Crystal	Symmetry	System	Functional	Remark	Result
(0001)-oriented RbYSe<sub>2</sub> surface	No. 166	slab: large	r²SCAN	-	oxygen adsorption energy calculated with the r²SCAN functional 1.364 eV
(130)-oriented ThGe<sub>2</sub> surface	No. 65	-	GGA-PBEsol	-	surface energy γ 1.09 J/m2
(112)-oriented Ni<sub>2</sub>MnGa surface	No. 139	-	RPBE	relaxed again to a c axis 6% longer than its try's	H adsorption energy (RPBE) -0.55 eV; O adsorption energy (RPBE) 0.12 eV; RPBE adsorption energy difference E<sub>ads</sub>(H) − E<sub>ads</sub>(O) -0.67 eV
Ti<sub>7</sub>SiO<sub>16</sub>	No. 7	-	an optimally tuned hybrid (PBE-based)	-	optimally tuned short-range exact-exchange fraction 24.2 %; quadratic spread of the Wannier function used to tune the functional 1.01 Å²
NiCu<sub>15</sub>	No. 187	Co interstitial	r²SCAN	-	volume occupied by a single inserted Co atom 22.6 Å3; change in total magnetization of the cell upon insertion of one Co atom 2.33 μ_B
Ba2LaO3	Immm	interstitial Cl	r²SCAN	with one O atom pushed out of its site	volume occupied by a single inserted Cl atom 32.8 Å3
Li<sub>8</sub>Ta<sub>7</sub>WO<sub>24</sub>	No. 1	-	r²SCAN	-	rigidity modulus 74 GPa; Young's modulus E 172 GPa
Mg2Si2As3P	C2	Si on As's site	the study of a defect (r²SCAN, along one configuration coordinate)	-	full width at half height of the defect luminescence band at 300 K 0.26 eV; Huang-Rhys factor of the defect 6.1
Li<sub>3</sub>CaAg<sub>2</sub>	No. 12	-	r²SCAN	-	bulk modulus B<sub>0</sub> 30 GPa
KSnO(AsO4)	Pna21	-	HSE06	-	calculated band gap E<sub>g</sub> 4.31 eV
(100)-oriented HfZr<sub>4</sub>C<sub>4</sub> surface	No. 2	-	r²SCAN	-	surface energy γ 1.85 J/m2
BaMg<sub>9</sub>Rh<sub>2</sub>	No. 141	-	r²SCAN	-	γ (most stable face and termination) 0.50 J/m2; work function of the most stable termination of the lowest-energy surface 2.13 eV
CdCN<sub>2</sub>	No. 166	-	HSE06	-	calculated E<sub>g</sub> (direct) 3.70 eV
eta-carbide Nb<sub>3</sub>Cr<sub>3</sub>C	-	compare: mixture	GGA-PBEsol	-	band gap calculated with the PBEsol functional 0.00 eV
Ca2Pd2Pt2P3	I-4m2	(112) surface	r²SCAN	-	surface energy γ 1.11 J/m2
Ba2CoF6	Cmce	-	r²SCAN	-	magnetization M 0.00 Bohr magnetons per atom
Y<sub>5</sub>Tl<sub>2</sub>Te<sub>2</sub>	No. 64	-	r²SCAN+rVV10	-	magnetization M 0.33 Bohr magnetons per atom
Cu10Hg3Zn2Sn5S20	C2	interstitial N	r²SCAN, against HSE06's band edges	-	E<sub>C</sub> − E<sub>D</sub> 0.37 eV; deepest defect level measured from the nearest band edge 0.37 eV
(321)-oriented Mg<sub>4</sub>Ag<sub>3</sub>Sn surface	No. 229	-	r²SCAN	-	surface energy γ 0.78 J/m2
(112)-oriented AgCu<sub>2</sub>SbTe<sub>4</sub> surface	No. 121	-	r²SCAN+rVV10	-	surface energy γ 0.40 J/m2
Ruddlesden–Popper Ba<sub>3</sub>Zr<sub>2</sub>O<sub>7</sub>	-	gap: HSE06	the Bethe-Salpeter equation (on r²SCAN's bands)	-	lowest singlet exciton binding energy from the Bethe–Salpeter equation 0.413 eV; first bright exciton energy above S<sub>1</sub> 129 meV; E(first non-dark singlet) − E(S<sub>1</sub>) 77 meV; total oscillator strength of the first bright excitonic transition 0.86 per nm³; polarization-maximized oscillator strength of the lowest bright excitonic transition 1.3 per nm³; energy of the lowest singlet exciton relative to the lowest triplet 5.2 meV
(001)-oriented Sc<sub>5</sub>GeTe<sub>4</sub> surface	No. 87	-	r²SCAN	-	surface energy γ 0.44 J/m2
clinopyroxene CaZnGe2O6	C2/c	(110) surface, slab: large	the study of adsorption in HSE06+D4 (starting from r²SCAN's structures)	-	adsorption energy ΔE_H calculated with HSE06+D4 0.664 eV
TaW3	Fm-3m	-	r²SCAN	-	bulk modulus B<sub>0</sub> 292 GPa
MgMnB2O5	P-1	-	HSE06	-	magnetization M 0.00 Bohr magnetons per atom
(0001)-oriented Li<sub>3</sub>Ag<sub>3</sub>Sn surface	No. 176	-	the study of adsorption in HSE06+D4 (starting from r²SCAN+rVV10's structures)	-	adsorption energy ΔE_H calculated with HSE06+D4 -0.39 eV
Nb<sub>4</sub>SiC<sub>2</sub>	No. 194	-	r²SCAN	-	ΔE<sub>f</sub> -0.54 eV/atom
Zr<sub>2</sub>O	No. 149	-	GGA-PBEsol	-	rigidity modulus 85 GPa; Young's modulus E 217 GPa
Y<sub>2</sub>Co<sub>2</sub>In	No. 65	-	r²SCAN	-	largest atom-resolved magnetic moment 1.55 μ_B; magnetization 0.00 T; unsigned degree of spin polarisation at E<sub>F</sub> 0.00 %; energy gain of the FM state over the most stable alternative spin configuration -35 meV per magnetic atom
RaV2O6	Pnma	-	r²SCAN	-	magnetization M 0.00 Bohr magnetons per atom
NaSrHf<sub>7</sub>O<sub>16</sub>	No. 1	-	PBE0	the magnetic order is undecided	largest atom-resolved magnetic moment 0.78 μ_B; magnetization 0.04 T
(011)-oriented TiTaSi surface	No. 70	-	r²SCAN	-	hydrogen adsorption energy calculated with the r²SCAN functional -1.02 eV; *OH adsorption energy ΔE from r2SCAN -1.91 eV; r2SCAN adsorption energy of H relative to that of OH 0.89 eV